Calculated properties

AlNiCdO4 [C2/c, No. 15]; DFT (r2SCAN); bulk elastic modulus: 180 GPa
GaCo4Fe3 [Im-3m, No. 229]; DFT (r2SCAN); bulk elastic modulus: 204 GPa
Y4SrO6 [Cmcm, No. 63]; DFT (r2SCAN); bulk elastic modulus: 135 GPa
TaSc3N4 [Pm-3m, No. 221]; DFT (r2SCAN); bulk elastic modulus: 253 GPa
pilsenite (Bi4Te3) [R-3m]; r2SCAN+rVV10; bulk elastic modulus: 37 GPa
Tl2InGaTe4 [I-42m]; r2SCAN+rVV10; bulk elastic modulus: 28 GPa
Sc2SnSb [Cmcm]; DFT (r2SCAN); bulk elastic modulus: 71 GPa
Fe6Ba2O11 [Pnnm, No. 58]; DFT (r2SCAN); bulk elastic modulus: 100 GPa
Al2ZrMg [P4/mmm, No. 123]; DFT (r2SCAN); bulk elastic modulus: 93 GPa
SnGa2MgAs4 [I-42m, No. 121]; r2SCAN+rVV10; bulk elastic modulus: 64 GPa
Sb4As2Se3 [C2/m, No. 12]; r2SCAN+rVV10; bulk elastic modulus: 33 GPa
half-Heusler PdMnSb [F-43m, No. 216]; DFT (r2SCAN); bulk elastic modulus: 103 GPa